First-principles data

At the scalar-relativistic ωB97M-V level, a neutral V atom interacting with a neutral Ge atom in vacuum (lowest electronic state found, relative to the separate atoms) (remark: not checked against measurements) shows an interaction energy (0.6 Å apart) of 668.5 eV, an interaction energy (0.7 Å apart) of 397.4 eV, an interaction energy (0.8 Å apart) of 250.0 eV, an interaction energy (0.9 Å apart) of 159.2 eV, an interaction energy (1 Å apart) of 101.0 eV and an interaction energy (1.1 Å apart) of 63.89 eV.